First-principles data

Q: What does r2SCAN give for an additional rhodium atom in the amorphous ZrO2 matrix (q = 0, mean over supercells) (remark: a learned potential made the glass)?
A: The Bader charge of Rh (at the start of migration) is 0.22 e, the net spin moment (at the start of migration) is 1 μB, the distance from Rh to its nearest atom (at the start of migration) is 2.09 Å and the strain energy of the glass (at the start of migration) is 0.76 eV.